Simulation summary

Q: What does PET-OMat-S (machine-learned potential) give for Mg3Y3Au2Cu in P-62m?
A: The shear modulus (Hill average) is 22.64 GPa, the Young's modulus (Hill average) is 60.63 GPa, the elastic constant C11 is 87.31 GPa, the elastic constant C12 is 48.22 GPa, the elastic constant C13 is 53.84 GPa and the elastic constant C33 is 78.49 GPa.

Q: What does PET-MAD-S 1.6 (machine-learned potential) give for Cu2HgSiSe2Te2 in Aem2?
A: The shear modulus (Hill average) is 20.22 GPa, the Young's modulus (Hill average) is 54.00 GPa, the highest zone-centre vibration of the computed cell is 358.8 cm⁻¹, the energy relative to the Fmm2 order is 24.25 meV/atom, the Poisson's ratio (Hill average) is 0.336 and the longitudinal speed of sound in a polycrystal is 3.604 km/s.

Q: What does MACE-MPA-0 (machine-learned potential) give for Ag2PbMo2O8 in R-3m?
A: The shear modulus (Hill average) is 12.60 GPa, the Young's modulus (Hill average) is 35.33 GPa, the elastic constant C11 is 71.08 GPa, the elastic constant C12 is 48.60 GPa, the elastic constant C13 is 48.39 GPa and the elastic constant C33 is 124.5 GPa.

Task: estimate the PET-OMat-S (machine-learned potential) result for CdSnCl6 in R-3.
Answer: shear modulus (Hill average) 11.39 GPa, Young's modulus (Hill average) 28.46 GPa, elastic constant C11 28.57 GPa, elastic constant C12 7.55 GPa, elastic constant C13 15.28 GPa and elastic constant C33 46.70 GPa